Simulation summary

## orthorhombic LaNiO3 in Imma
PBEsol+DMFT results
largest lasting moment of a d shell in the paramagnet: 0.536 μB
largest instantaneous moment of a d shell: 1.343 μB
mass enhancement of the quasiparticles: 2.621

## hexagonal CoSi in P6_3/mmc
MS-B86bl results
remark: doubtful: it includes the strain energy of another functional's geometry
formation energy: -0.3 eV per atom
measured: CoSi (FeSi type, P213): formation enthalpy = -24 kcal/mol, or -0.52 eV/atom